First-principles data

1. amorphous InGaZnO4, Ga atom (bonded to 5 O; 3.99 Å from the defect) at an O vacancy holding one H (charge -1; as H on metal; the missing O was bonded to 3 In and 1 Zn; nearest metals Zn at 1.7 Å, In at 2.0 Å, In at 2.3 Å, In at 2.3 Å and Zn at 3.0 Å): DFT (r2SCAN) (remark: not checked against measurements; a learned potential made the glass; it may ionize in a larger cell; metals trap two of the electrons, and in HSE06 such forms are almost never as stable as charge +1; without the cell's charged background, about 0.2 eV higher per unit of positive charge; with the core hole its sign may differ) initial-state Ga 1s core-level binding energy shift relative to the Ga average in the defect-free film -0.02 eV, initial-state Ga 1s core-level shift (CLS) from the same atom's binding energy in the pristine structure -0.08 eV